| compound | space group | method | result |
|---|---|---|---|
| Ga3InAs3Sb | P3m1 | DFT-LDA | shear modulus (Hill average) 34.05 GPa; Young's modulus (Hill average) 86.65 GPa; elastic constant C11 110.5 GPa; elastic constant C12 45.33 GPa; elastic constant C13 30.56 GPa; elastic constant C33 137.4 GPa |
| PdLiNaF6 | P312 | SevenNet-0 (machine-learned potential) | shear modulus (Hill average) 14.97 GPa; Young's modulus (Hill average) 38.87 GPa; elastic constant C11 61.02 GPa; elastic constant C12 28.87 GPa; elastic constant C13 20.71 GPa; elastic constant C33 38.27 GPa |
| SnMgF6 | P312 | vdW-DF2 | shear modulus (Hill average) 33.48 GPa; Young's modulus (Hill average) 82.23 GPa; elastic constant C11 76.04 GPa; elastic constant C12 27.56 GPa; elastic constant C13 36.40 GPa |
| SnHf2GeO8 | Cmm2 | PET-OMat-S (machine-learned potential) | shear modulus (Hill average) 96.92 GPa; Young's modulus (Hill average) 249.8 GPa; Poisson's ratio (Hill average) 0.288; longitudinal speed of sound in a polycrystal 6.448 km/s; transverse speed of sound in a polycrystal 3.516 km/s; elastic Debye temperature 510.8 K |
| LuAuO2 | P63/mmc | MACE-MPA-0 (machine-learned potential) | shear modulus (Hill average) 42.51 GPa; Young's modulus (Hill average) 115.2 GPa; elastic constant C11 199.6 GPa; elastic constant C12 75.31 GPa; elastic constant C13 95.70 GPa; elastic constant C33 274.7 GPa |
| CdHfN2 | R-3m | GGA-PBEsol | shear modulus (Hill average) 69.02 GPa; Young's modulus (Hill average) 185.3 GPa; elastic constant C11 403.7 GPa; elastic constant C12 119.7 GPa; elastic constant C13 110.2 GPa |
| ZnCs4Sb2 | R-3m | PET-MAD-S 1.6 (machine-learned potential) | shear modulus (Hill average) 5.09 GPa; Young's modulus (Hill average) 13.09 GPa; elastic constant C11 17.22 GPa; elastic constant C12 7.13 GPa; elastic constant C13 5.17 GPa; elastic constant C33 22.33 GPa |
| MgSr2BaTe4 | P2/m | MACE-MPA-0 (machine-learned potential) | shear modulus (Hill average) 18.01 GPa; Young's modulus (Hill average) 46.06 GPa; Poisson's ratio (Hill average) 0.279; longitudinal speed of sound in a polycrystal 3.505 km/s; transverse speed of sound in a polycrystal 1.940 km/s; elastic Debye temperature 193.5 K |
| ScTiSnN | P-3m1 | PET-OMAD-S (machine-learned potential) | shear modulus (Hill average) 70.98 GPa; Young's modulus (Hill average) 178.0 GPa; elastic constant C11 207.9 GPa; elastic constant C12 77.77 GPa; elastic constant C13 73.65 GPa; elastic constant C33 217.6 GPa |
| HfTeH2 | R3m | DFT-LDA | shear modulus (Hill average) 68.79 GPa; Young's modulus (Hill average) 170.2 GPa; elastic constant C11 229.8 GPa; elastic constant C12 61.21 GPa; elastic constant C13 39.35 GPa; elastic constant C33 233.1 GPa |
| Mg4HgCdS6 | P3m1 | PET-OMat-S (machine-learned potential) | shear modulus (Hill average) 18.04 GPa; Young's modulus (Hill average) 48.64 GPa; elastic constant C11 79.31 GPa; elastic constant C12 45.95 GPa; elastic constant C13 37.06 GPa; elastic constant C33 81.04 GPa |
| Na2TlCl3 | Immm | MACE-MPA-0 (machine-learned potential) | shear modulus (Hill average) 7.85 GPa; Young's modulus (Hill average) 20.83 GPa; Poisson's ratio (Hill average) 0.326; longitudinal speed of sound in a polycrystal 2.932 km/s; transverse speed of sound in a polycrystal 1.490 km/s; elastic Debye temperature 163.9 K |
| In3ZrHf2Mg6 | C2/m | SevenNet-0 (machine-learned potential) | shear modulus (Hill average) 18.48 GPa; Young's modulus (Hill average) 50.85 GPa; highest zone-centre vibration of the computed cell 231.2 cm⁻¹; energy of mixing from Mg2HfIn and Mg2ZrIn in the P4/mmm structure 0.067 meV/atom; Poisson's ratio (Hill average) 0.376; longitudinal speed of sound in a polycrystal 3.920 km/s |
| CuCs5Sb2 | R-3m | PET-OMat-S+D3(BJ) (machine-learned potential) | shear modulus (Hill average) 5.04 GPa; Young's modulus (Hill average) 13.55 GPa; elastic constant C11 26.52 GPa; elastic constant C12 12.53 GPa; elastic constant C13 4.21 GPa; elastic constant C33 34.60 GPa |
| HfZr3S3Se5 | P3m1 | rVV10 | shear modulus (Hill average) 23.03 GPa; Young's modulus (Hill average) 57.16 GPa; elastic constant C11 116.2 GPa; elastic constant C12 25.43 GPa; elastic constant C13 11.67 GPa |
| CdBaO2 | R-3m | PET-OMAD-S (machine-learned potential) | shear modulus (Hill average) 20.64 GPa; Young's modulus (Hill average) 57.73 GPa; elastic constant C11 126.3 GPa; elastic constant C12 91.96 GPa; elastic constant C13 66.38 GPa; elastic constant C33 149.4 GPa |
| Pb2ZnSnSe4 | P2/m | PET-OMAD-S (machine-learned potential) | shear modulus (Hill average) 21.01 GPa; Young's modulus (Hill average) 55.84 GPa; Poisson's ratio (Hill average) 0.329; longitudinal speed of sound in a polycrystal 3.304 km/s; transverse speed of sound in a polycrystal 1.668 km/s; elastic Debye temperature 190.1 K |
| AuAg2Na3F6 | C2/m | GGA-PBEsol | shear modulus (Hill average) 10.71 GPa; Young's modulus (Hill average) 29.52 GPa; highest zone-centre vibration of the computed cell 517.5 cm⁻¹; energy of mixing from NaAgF2 and NaAuF2 in the C2/m structure -10.47 meV/atom; Poisson's ratio (Hill average) 0.378; longitudinal speed of sound in a polycrystal 3.148 km/s |
| Pd3TiSi8 | Pm-3m | SevenNet-0 (machine-learned potential) | shear modulus (Hill average) 2.19 GPa; Young's modulus (Hill average) 6.52 GPa; elastic constant C11 110.4 GPa; elastic constant C12 93.40 GPa; elastic constant C44 0.44 GPa; Poisson's ratio (Hill average) 0.489 |
| MgSc2Se4 | R3m | SevenNet-l3i5 (machine-learned potential) | shear modulus (Hill average) 14.99 GPa; Young's modulus (Hill average) 40.98 GPa; elastic constant C11 74.13 GPa; elastic constant C12 53.24 GPa; elastic constant C13 33.43 GPa; elastic constant C33 75.03 GPa |
| Zn2AgBO4 | I-42m | SevenNet-0 (machine-learned potential) | shear modulus (Hill average) 43.56 GPa; Young's modulus (Hill average) 118.5 GPa; elastic constant C11 218.6 GPa; elastic constant C12 137.2 GPa; elastic constant C13 120.1 GPa; elastic constant C33 140.9 GPa |
| GaNiNb6 | Pm-3 | PET-OMat-S (machine-learned potential) | shear modulus (Hill average) 62.38 GPa; Young's modulus (Hill average) 165.9 GPa; elastic constant C11 284.6 GPa; elastic constant C12 100.8 GPa; elastic constant C44 47.91 GPa; Poisson's ratio (Hill average) 0.329 |
| SnZn2SiAsP3 | P1 | MACE-MPA-0 (machine-learned potential) | shear modulus (Hill average) 34.03 GPa; Young's modulus (Hill average) 88.38 GPa; highest zone-centre vibration of the computed cell 418.8 cm⁻¹; energy of mixing from Zn2SnSiAs4 and Zn2SnSiP4 in the I-4 structure 1.560 meV/atom; Poisson's ratio (Hill average) 0.298; longitudinal speed of sound in a polycrystal 5.321 km/s |
| In4GaAs3Sb2 | R3m | GGA-PBEsol | shear modulus (Hill average) 22.78 GPa; Young's modulus (Hill average) 59.34 GPa; elastic constant C11 81.64 GPa; elastic constant C12 36.43 GPa; elastic constant C13 29.75 GPa; elastic constant C33 96.22 GPa |
| BiTaLu2O8 | C2 | SevenNet-0 (machine-learned potential) | shear modulus (Hill average) 56.48 GPa; Young's modulus (Hill average) 149.1 GPa; Poisson's ratio (Hill average) 0.320; longitudinal speed of sound in a polycrystal 4.728 km/s; transverse speed of sound in a polycrystal 2.434 km/s; elastic Debye temperature 348.7 K |
| AlInCu2Se4 | I-4 | GGA-PBEsol | shear modulus (Hill average) 25.38 GPa; Young's modulus (Hill average) 67.65 GPa; elastic constant C11 88.34 GPa; elastic constant C12 56.32 GPa; elastic constant C13 57.25 GPa |
| CuHf4GeC2 | P-6m2 | GGA-PBEsol | shear modulus (Hill average) 43.80 GPa; Young's modulus (Hill average) 120.3 GPa; elastic constant C11 289.5 GPa; elastic constant C12 98.09 GPa; elastic constant C13 102.0 GPa; elastic constant C33 243.2 GPa |
| Ga2STe2 | Cc | PET-OMat-S (machine-learned potential) | shear modulus (Hill average) 16.27 GPa; Young's modulus (Hill average) 38.89 GPa; Poisson's ratio (Hill average) 0.195; longitudinal speed of sound in a polycrystal 3.030 km/s; transverse speed of sound in a polycrystal 1.865 km/s; elastic Debye temperature 196.6 K |
| Al2GeSe | I-42d | SevenNet-0 (machine-learned potential) | shear modulus (Hill average) 17.23 GPa; Young's modulus (Hill average) 46.18 GPa; elastic constant C11 66.62 GPa; elastic constant C12 45.97 GPa; elastic constant C13 38.57 GPa; elastic constant C33 57.79 GPa |
| GaMg2PN4 | Pmn21 | PET-OMat-S (machine-learned potential) | shear modulus (Hill average) 87.87 GPa; Young's modulus (Hill average) 221.0 GPa; Poisson's ratio (Hill average) 0.257; longitudinal speed of sound in a polycrystal 8.437 km/s; transverse speed of sound in a polycrystal 4.822 km/s; elastic Debye temperature 711.3 K |
| Sr4CdHgP2As2 | Pm | GGA-PBEsol | shear modulus (Hill average) 15.55 GPa; Young's modulus (Hill average) 40.81 GPa; Poisson's ratio (Hill average) 0.312; longitudinal speed of sound in a polycrystal 3.360 km/s; transverse speed of sound in a polycrystal 1.754 km/s; elastic Debye temperature 190.7 K |
| HfTaInAl | P4mm | PET-OMat-S (machine-learned potential) | shear modulus (Hill average) 46.90 GPa; Young's modulus (Hill average) 124.4 GPa; elastic constant C11 231.9 GPa; elastic constant C12 57.49 GPa; elastic constant C13 81.32 GPa; elastic constant C33 172.3 GPa |